## Nb3VCN3 (Pmm2), -1% uniaxial strain along [010]
PBE results
volume: 10 Å³/atom

## SmPtNiSi$_2$ (I4mm, No. 107)
MACE-MPA-0 (machine-learned potential) results
lowest optical phonon at the zone centre (negative if imaginary): 96.97 cm⁻¹

## ZrGeSi$_4$N$_8$ (Pm, No. 6), (001)-plane biaxial strain: -2.4%
GFN1-xTB (tight binding) results
energy relative to the unstrained cell: 11.82 meV/atom
mean in-plane stress, positive in tension: -6.791 GPa

## Sb (Pm-3m)
LDA results
remark: doubtful
density of states within about 0.4 eV of the Fermi level: 0.552 states/eV per atom

## TiCr$_2$NbO$_8$ (Cmmm, No. 65)
LDA results
density of states within about 0.4 eV of the Fermi level: 0.304 states/eV per atom
spin polarisation near the Fermi level: 97.05 %
largest spin moment on one atom: 2.344 μB

## GeSn2C3 (P3m1), at 4 GPa
rev-vdW-DF2 results
volume: 15 Å³/atom

## MgBe$_2$P$_2$ (P$\bar{3}$m1, No. 164)
LDA results
remark: without LO-TO splitting
highest zone-center phonon: 531 cm-1

## Mn$_7$FeNi$_8$ (Fmmm, No. 69), uniaxial strain ε = -0.5% along [100]
PBE results
volume: 12 Å³/atom

## IrRu$_2$NiAl$_4$ (Pmm2, No. 25)
PBEsol results
density: 9.021 g/cm³
mean distance to the nearest neighbour: 2.525 Å
lattice constant a: 3.004 Å
lattice constant b: 4.138 Å
lattice constant c: 8.307 Å
mean distance from the Ru site to its 14 nearest neighbours: 2.735 Å

## ordered Hf$_{0.75}$Zr$_{0.25}$O$_2$ (I$\bar{4}$2m, No. 121), (100)-plane biaxial strain: -1.2%
PET-OMAD-S (machine-learned potential) results
energy relative to the unstrained cell: 4.121 meV/atom
mean in-plane stress, positive in tension: -5.180 GPa

## hexagonal ZnSe
PBEsol+D3(BJ) results
theoretical smallest direct gap: 1.418 eV
measured: band gap = 2.83 eV (wurtzite, 300 K, direct)

## InAlAsSb (P3m1, No. 156), in the GaAlAsSb lattice
HSEsol results
theoretical smallest direct gap: 1.015 eV

## LiAgCl2 (R-3m)
SevenNet-0 (machine-learned potential) results
formation energy: -1.2 eV/atom

## InAlPCl (R3m, No. 160)
r2SCAN+D3(BJ) results
remark: doubtful
hole mass (harmonic mean over directions): 0.412 m_e

## Ga$_2$In$_3$AlN$_6$ (Amm2, No. 38)
r²SCAN results
electron effective mass: 0.28 m_e

## S (Pm$\bar{3}$m, No. 221), +1.5% [111] uniaxial strain, lateral dimensions fixed
TPSS results
remark: doubtful: the k-mesh, or the interpolation on it, may be too coarse
energy relative to the unstrained cell: 0.685 meV/atom
uniaxial stress, positive in tension: 1.151 GPa

## 2H-SiC, starting from the wurtzite structure
vdW-DF-C09 results
energy relative to the R3m structure: 5.51 meV/atom

## TiPt3Si4 (Pm), -0.75% biaxial strain in the (001) plane
PBEsol results
remark: doubtful: the average over energy may be far from the value at the Fermi level itself, and can even change the other way
density of states within about 0.2 eV of the Fermi level: 0.570 states/eV per atom

## AgAl$_3$ (Pm$\bar{3}$m, No. 221), in the CuAl$_3$ lattice
PBEsol results
lowest optical phonon at the zone centre (negative if imaginary): 136.9 cm⁻¹

## HfWSi$_4$ (C2/m, No. 12)
PET-MAD-S 1.6 (machine-learned potential) results
shear modulus (Hill average): 108.0 GPa
Young's modulus (Hill average): 261.1 GPa

## Bi2FeAlO6 (R3)
PBE results
lattice constant a: 5.541 Å
lattice constant c: 13.86 Å
density: 8.069 g/cm³
mean distance to the nearest neighbour: 2.005 Å
shortest distance from Fe to its first shell of neighbours: 1.956 Å
longest distance from Fe to its first shell of neighbours: 2.200 Å

## FeMo (Pm$\bar{3}$m, No. 221)
PBE results
density of states at the Fermi level: 0.886 states/eV per atom
mean Fermi velocity: 3.915 10⁵ m/s
spin polarisation near the Fermi level: 48.83 %
shear modulus (Hill average): 64.95 GPa
Young's modulus (Hill average): 177.2 GPa
elastic constant C11: 261.6 GPa

## HfZrTaN$_3$ (P3m1, No. 156)
r2SCAN+SOC results
density of states within about 0.4 eV of the Fermi level: 0.347 states/eV per atom

## V$_2$O$_5$ (P$\bar{1}$, No. 2)
r2SCAN+D3(BJ)-ATM results
bulk modulus: 63 GPa
measured: V2O5 (Pmmn): bulk modulus = 50 GPa

## MgCd$_2$CuO$_4$ (P3m1, No. 156)
PBEsol+U results
magnetic moment: 0.1 μB/atom

## WP (P-6m2)
PBE results
density of states within about 0.2 eV of the Fermi level: 0.380 states/eV per atom
mean Fermi velocity: 6.839 10⁵ m/s

## ZrTi3Si8 (Amm2), -1.5% uniaxial strain along [100]
PBEsol results
volume: 14 Å³/atom

## GaNbO4 (P-4m2)
MACE-MPA-0 (machine-learned potential) results
lowest optical phonon at the zone centre (negative if imaginary): 77.15 cm⁻¹

## ScYSi$_2$O$_7$ (C2, No. 5)
PBE results
remark: without LO-TO splitting
highest zone-center phonon: 1026 cm-1

## Na$_2$O (Pn$\bar{3}$m, No. 224)
r²SCAN results
theoretical smallest direct gap: 1.034 eV

## CaLaCr$_2$O$_6$ (Pc, No. 7)
PBE+U results
magnetic moment: 0.1 μB/atom

## ZnGeN$_2$ (R3m, No. 160), in the ZnSiN$_2$ lattice
PBE+D3(BJ) results
mean distance to the nearest neighbour: 1.827 Å
mean distance from the Ge site to its first shell of neighbours: 1.745 Å